When a (01-2) slab of F8 S1 (space group P-1) is calculated with r2SCAN+rVV10, the surface energy γ is 0.09 J/m2.
We ran r2SCAN+rVV10 on a (001) slab of Ag2 Ge1 S4 Sr1 (space group I222) and found that its surface energy γ is 0.53 J/m2.
When a (11-20) slab of N9 O3 Zr8 (space group R-3) is calculated with DFT-r2SCAN, the surface energy γ is 1.44 J/m2.
When the (110) surface of Y2Pd (space group Fd-3m) is calculated with DFT-r2SCAN (remark: perhaps lowered by a distortion), the surface energy γ is 1.09 J/m2.
We ran DFT-r2SCAN on a (310) slab of B1 Nb2 (space group I4/mcm) and found that its surface energy γ is 3.03 J/m2.
We ran DFT-r2SCAN on the (10-2) surface of Ba12Zn11PdZr2S28 (space group P1) (remark: perhaps lowered by a distortion) and found that its surface energy γ is 0.55 J/m2.
When a (100) slab of Bi1 Cu2 Sb1 Se4 (space group Pmn2_1) is calculated with r2SCAN+D4, the surface energy γ is 0.44 J/m2.
When a (10-12) slab of Bi1 O6 Ru2 (space group P-31m) is calculated with r2SCAN+rVV10, the surface energy γ is 1.12 J/m2.